{"formula": "isolated neutral He–Co diatomic system", "case": "lowest electronic state found", "xc": "scalar-relativistic r²SCAN", "energy of the highest occupied orbital at an internuclear distance of 0.6 Å [eV]": -5.47, "energy of the highest occupied orbital at an internuclear distance of 0.7 Å [eV]": -5.28, "energy of the highest occupied orbital at an internuclear distance of 0.8 Å [eV]": -5.11, "energy of the highest occupied orbital at an internuclear distance of 0.9 Å [eV]": -4.89, "energy of the highest occupied orbital at an internuclear distance of 1 Å [eV]": -4.61, "energy of the highest occupied orbital at an internuclear distance of 1.1 Å [eV]": -4.42}
{"formula": "reaction (Cp)* → CHCHCHCHCH* on Si-terminated C49-TiSi2(021) (axes a < c < b)", "xc": "optB88-vdW//rev-vdW-DF2", "remark": "the same calculation in rev-vdW-DF2 missed its lab check", "forward barrier Ea,fwd, referenced to the adsorbed reactant [eV]": 0.97}